DFT-r2SCAN run on LuSc15In32O72 (P3) finished: cell volume per atom = 12.4 Å3/atom